First-principles data

Formula, System, Functional, Remark, Vertical level above valence band of GaN (charge +3 to +2) [eV], Relaxation energy after the vertical transition (charge +3 to +2) [eV], Vertical level above valence band of GaN (charge +2 to +3) [eV], Relaxation energy after the vertical transition (charge +2 to +3) [eV], Mass-weighted displacement ΔQ between the charge states (+3/+2) [amu^½ Å]
N-vacancy defect near the interface between Si3N4 and GaN(1-100), "distance to interface 2 = 1.3 Å, in a-Si3N4, Si coordination number 3", HSE06, one site in one model; a metastable level; the defect moves or rebonds away from this site; not converged with the cell's size; this method missed its lab check, 3.16, 1.20, 0.91, 1.05, 2.2